DFT results

At the GGA-PBEsol level, Cu<sub>2</sub>SnSiP<sub>4</sub> [I-4] shows a second-order elastic constant C<sub>33</sub> of 122.3 GPa, a second-order elastic constant C<sub>44</sub> of 31.49 GPa and a polycrystalline Poisson's ratio ν (Hill average) of 0.395.
At the LAK level, C5H13Cl3N2Zn [P21] shows an electron band mass of 1.08 m₀.
According to DFT-LDA, AuCuGaAl [F-43m] has a DOS near E<sub>F</sub> (about ±0.2 eV) of 0.426 states/eV per atom and an avg. Fermi velocity v<sub>F</sub> of 8.598 10⁵ m/s.
At the r²SCAN level, Ru<sub>3</sub>Al<sub>2</sub>Co<sub>7</sub> [P3m1] shows a cell volume per atom of 12 Å³ per atom.